Computed values

m-ZrO₂, rhenium-on-zirconium substitution, net spin 1 μB at charge +2 and 2 μB at charge +1 by HISS (remark: such barriers missed their lab check, and real ones can be far lower) => classical electron capture barrier at charge +2 from the configuration coordinate diagram 1.70 eV, Marcus barrier for electron capture in charge state +2 1.80 eV
HfSiO4 (I41/amd), vacancy of Hf, net spin 0 μB at charge -2 and 1 μB at charge -3 by DD-r2SCAN (remark: a lower electronic state was found; one charge is never the lowest (negative U); one vibration describes it poorly; from an extrapolated curve; such barriers missed their lab check, and real ones can be far lower) => classical electron capture barrier at charge -2 from the configuration coordinate diagram 0.04 eV
Ge, manganese at a substitutional site, net spin 3 μB at charge 0 and 4 μB at charge -1 by DFT-r2SCAN (remark: may be a broken-symmetry spin state; depends on the cell's size; the carrier changes its orbital on the way; from an extrapolated curve; such barriers missed their lab check, and real ones can be far lower) => classical electron capture barrier at charge 0 from the configuration coordinate diagram 0.37 eV
monoclinic HfO₂, hafnium-site vacancy, net spin 1 μB at charge +1 and 0 μB at charge 0 by DFT-HSE06 (remark: the same atoms are lower as another defect; the host also self-traps holes; from an extrapolated curve; such barriers missed their lab check, and real ones can be far lower) => height of the crossing point above the initial-state minimum in the configuration coordinate diagram, hole capture at q = 0 0.03 eV, Marcus barrier for valence-band hole capture by the 0 charge state 0.06 eV
β-Ga2O3 (C2/m), vacancy of Ga, on the Ga site with 4 O neighbours at a mean 1.84 Å, net spin 2 μB at charge +1 and 1 μB at charge 0 by DFT-r2SCAN (remark: the same atoms are lower as another defect; one charge is never the lowest (negative U); the spin is unsure; from an extrapolated curve; such barriers missed their lab check, and real ones can be far lower) => classical electron capture barrier at charge +1 from the configuration coordinate diagram 0.70 eV, Marcus barrier for electron capture in charge state +1 0.35 eV
alpha-quartz SiO₂ (P3₂21), complex of an oxygen-site vacancy and an arsenic-on-silicon substitution, net spin 1 μB at charge +2 and 0 μB at charge +1, in a metastable form at charge +2 by DD-r2SCAN (remark: such barriers missed their lab check, and real ones can be far lower) => height of the crossing point above the initial-state minimum in the configuration coordinate diagram, hole capture at q = +1 0.11 eV, Marcus barrier for valence-band hole capture by the +1 charge state 0.04 eV
GaN, palladium-on-gallium substitution, net spin 2 μB at charge -1 and 1 μB at charge -2 by DFT-HSE06 (remark: from an extrapolated curve; such barriers missed their lab check, and real ones can be far lower) => height of the crossing point above the initial-state minimum in the configuration coordinate diagram, hole capture at q = -2 2.44 eV
4H-SiC, carbon self-interstitial, net spin 2 μB at charge 0 and 1 μB at charge -1, in a metastable form at charge 0 by DFT-HSE06 (remark: such barriers missed their lab check, and real ones can be far lower) => classical electron capture barrier at charge 0 from the configuration coordinate diagram 0.01 eV, Marcus barrier for electron capture in charge state 0 0.02 eV, Marcus barrier for valence-band hole capture by the -1 charge state 0.61 eV
InGaZnO4 (P2/m), vacancy of O next to a vacancy of O, with its cations ordered, on the O site with 1 Ga + 3 In neighbours at a mean 2.15 Å and the O site with 1 Ga + 3 In neighbours at a mean 2.15 Å, net spin 1 μB at charge +3 and 0 μB at charge +2 by HISS (remark: one charge is never the lowest (negative U); an unsure charge correction; from an extrapolated curve; such barriers missed their lab check, and real ones can be far lower) => classical electron capture barrier at charge +3 from the configuration coordinate diagram 0.29 eV
bixbyite In₂O₃, oxygen self-interstitial, net spin 1 μB at charge +1 and 0 μB at charge 0 by HISS (remark: the host also self-traps holes; such barriers missed their lab check, and real ones can be far lower) => height of the crossing point above the initial-state minimum in the configuration coordinate diagram, hole capture at q = 0 0.00 eV, Marcus barrier for valence-band hole capture by the 0 charge state 0.00 eV
Si, bismuth–vacancy pair, net spin 2 μB at charge +1 and 1 μB at charge 0 by HISS (remark: the spin is unsure; may be a broken-symmetry spin state; from an extrapolated curve; such barriers missed their lab check, and real ones can be far lower) => height of the crossing point above the initial-state minimum in the configuration coordinate diagram, hole capture at q = 0 0.08 eV
rutile (TiO₂), silver-on-titanium substitution, net spin 0 μB at charge -1 and 1 μB at charge -2, in a metastable form at charge -2 by HISS (remark: the spin is unsure; a lower electronic state was found; depends on the cell's size; such barriers missed their lab check, and real ones can be far lower) => classical electron capture barrier at charge -1 from the configuration coordinate diagram 0.40 eV, Marcus barrier for electron capture in charge state -1 0.41 eV
zinc-blende SiGe (F4̄3m), interstitial hydrogen, an ordered alloy, net spin 1 μB at charge 0 and 0 μB at charge -1 by DFT-r2SCAN (remark: one charge is never the lowest (negative U); depends on the cell's size; from an extrapolated curve; such barriers missed their lab check, and real ones can be far lower) => classical electron capture barrier at charge 0 from the configuration coordinate diagram 1.08 eV, height of the crossing point above the initial-state minimum in the configuration coordinate diagram, hole capture at q = -1 0.00 eV
beta-Si₃N₄, yttrium-on-silicon substitution, net spin 2 μB at charge +1 and 1 μB at charge 0 by HISS (remark: it has rearranged away from the named sites; such barriers missed their lab check, and real ones can be far lower) => height of the crossing point above the initial-state minimum in the configuration coordinate diagram, hole capture at q = 0 0.01 eV, Marcus barrier for valence-band hole capture by the 0 charge state 0.02 eV
cubic Y2O3 (Ia-3), vacancy of O, net spin 1 μB at charge +1 and 0 μB at charge 0 by DFT-r2SCAN (remark: such barriers missed their lab check, and real ones can be far lower) => classical electron capture barrier at charge +1 from the configuration coordinate diagram 0.10 eV, Marcus barrier for electron capture in charge state +1 0.08 eV
wurtzite AlN (P63mc), Si on N's site, net spin 2 μB at charge +1 and 1 μB at charge 0 by DD-r2SCAN (remark: the carrier changes its orbital on the way; from an extrapolated curve; such barriers missed their lab check, and real ones can be far lower) => height of the crossing point above the initial-state minimum in the configuration coordinate diagram, hole capture at q = 0 1.79 eV